Calculated properties

| formula | symmetry | method | mean Ni spin moment together with the spin it induces in its surroundings [μB] |
|---|---|---|---|
| Rb3NiO2 | P42/mnm | r2SCAN+rVV10 | 1 |